Formula & Symmetry & Theory & Remark & ΔH$_{mix}$ relative to RbScGeCl$_6$ (P312) and RbScGeBr$_6$ (P312) [meV atom⁻¹] \\
\hline
ScRbGeBr$_3$Cl$_3$ & P1 & HSE12 & doubtful: it includes the strain energy of another functional's geometry & -0.857 \\